## NbCo4Al (F-43m), Cd substitutional on Al (Cd(Al)), sublattice concentration 1/4
optB86b-vdW results
remark: doubtful: it includes the strain energy of another functional's geometry
energy of substitution: 1.3 eV

## ordered Sn0.5Ge0.5S0.25Se1.75 (Pm), Al substitutional on Ge (Al(Ge)) (next to 2 S and 4 Se), sublattice concentration 1/4
DFT-LDA results
remark: doubtful: it includes the strain energy of another functional's geometry
energy of substitution: -1.6 eV